formula, space group, method, result
TaMo2Be2(301) surface, P4/mbm, r2SCAN, surface energy per unit area 3.55 J/m^2
Ba3AlSbO7, I4mm, HSE06 with spin-orbit coupling, valley splitting at the valence band maximum (HSE06) 0.000 meV